Calculated properties

In the lab, SnO2 (tetragonal, P42/mnm) shows a band gap of 3.6 eV. HSE06@PBE predicts that SnO2 (space group I4/m) has a theoretical smallest direct gap of 3.392 eV.
HSE06 gives Al₄Ga₂As₂PSb₃ (space group Pm) (remark: doubtful: it includes the strain energy of another functional's geometry) an energy of mixing from Ga2Al4As3Sb3 and Ga2Al4P3Sb3 in the Pm structure of 1.042 meV/atom.
r2SCAN predicts that GaYSc₆N₈ (space group P1̄) (remark: doubtful) has a mean electron mass of 0.30 m_e.
PBE+D3(BJ) gives a 2D sheet of TiZrHfSe₆ (space group R3) (1-layer slab) an energy of formation of -1.14 eV/atom.
Experiment gives undoped NbBiO4 (phase not stated) a band gap of 2.6 eV. PBEsol predicts that molybdenum on the niobium site in NbBiO₄ (space group P2/c) (1/4 substitution) has a theoretical widest gap near the Fermi level of 1.737 eV and a theoretical gap between filled and empty levels of 0.000 eV.
MACE-MPA-0 (machine-learned potential) gives P substituting for O (site 1 of 2) in GeSiO4 (space group C2221) (1 in 16) a substitution energy of 5.32 eV.
MACE-MPA-0 (machine-learned potential) predicts that bismuth on the germanium site (site 2 of 2) in SnGeSiN₄ (space group Pm) (1/4 substitution) has a substitution energy of 2.27 eV.
PBE gives the (112̄0) surface of NiAs-type CrTe (space group P6₃/mmc) (8.3 Å thin film) a work function of 4.29 eV.
PW91 gives the (112̄0) surface of ordered In₀.₅Ga₀.₅As₀.₅Sb₀.₅ (space group R3m) (8.8 Å thin film) (remark: doubtful: it includes the strain energy of another functional's geometry) a surface energy of 0.43 J/m2.
PBEsol gives the (112̄0) surface of Si₂CGe (space group R3m) (6.7 Å thin film) (remark: doubtful: the cells may differ in a second way, such as a distortion that only some of them made, so their differences needn't come from the stated change) a mean distance to the nearest neighbour of 1.999 Å.
PBE gives the (112̄0) surface of ordered Cd₀.₅Zn₀.₅O (space group R3m) (6.9 Å thin film) an electron affinity of 4.82 eV.
LDA gives ordered Mg₀.₂Cd₀.₆Hg₀.₂Te (space group Imm2) a theoretical band gap of 0.42 eV.
PBE gives the (001) surface of Sn₂Ga₂Ni₃ (space group C2/m) (9.8 Å thin film) a mean distance to the nearest neighbour of 2.458 Å, a distance between the film's outermost nuclei of 7.619 Å and a shortest distance between two atoms of 2.405 Å.
optB88-vdW gives a sheet of HfSn2Se6 (space group C2/m) (2 layers) a hole mass (harmonic mean over directions) of 0.279 m_e.
PBE predicts that the (112̄0) surface of WN (space group P6₃mc) (8.7 Å thin film) has a density of states within about 0.2 eV of the Fermi level of 0.573 states/eV per atom.
PBE predicts that AlCuTe₂ (space group I4̄2d) has an energy of formation of -0.35 eV/atom.